Formula & Space group & System & Method & Remark & Result \\
\hline
OTi$_6$ & C2/m, No. 12 & B$_\text{O}$, 1 out of 4 & DFT-r2SCAN & - & a-axis lattice constant 5.121 Å; b-axis lattice constant 8.881 Å; c 4.787 Å; average distance from the dopant site to its 6 nearest neighbors 2.166 Å; volume change per atom 1.700 % \\
Pd5BiSe2 & - & Sb substituting for Bi in a sheet, 1 in 4 & BEEF-vdW & doubtful: it includes the strain energy of another functional's geometry & substitutional energy -0.48 eV \\
Ir$_3$Mg$_2$Sb & P-3m1, No. 164 & - & DFT-r2SCAN & - & a-axis lattice constant 4.434 Å; c 5.416 Å; D$_{calc}$ 13.45 g/cc; mean NN distance 2.676 Å; minimum distance between any two atoms 2.667 Å \\
MoP$_2$ (100) & Cmc2$_1$, No. 36 & 9.4-Å-thick slab & DFT-r2SCAN & - & mean NN distance 2.260 Å; slab thickness between the outermost nuclei 8.124 Å; minimum distance between any two atoms 2.170 Å \\